Computed values

According to HSE06, an N dangling bond (backed by three Ga) with added H near the interface of SiO2 on the polar faces of GaN (1.1 Å inside GaN from interface 2, SiO2/GaN on the (000-1) N face) (remark: one site in one model; a lower structure may be missing; not checked against measurements) has a binding energy (positive if bound) relative to interstitial H 4.8 Å into the GaN (Fermi level at the VBM of GaN) of 1.73 eV, a binding energy (positive if bound) relative to interstitial H 4.8 Å into the GaN (Fermi level at mid-gap of GaN) of 3.33 eV and a binding energy (positive if bound) relative to interstitial H 4.8 Å into the GaN (Fermi level at the CBM of GaN) of 2.80 eV.